AlGe₃Ni₂ (P4̄m2) by r²SCAN => bulk modulus 127 GPa
CrLaO₆Te (P3̄1c) by r²SCAN => bulk modulus 147 GPa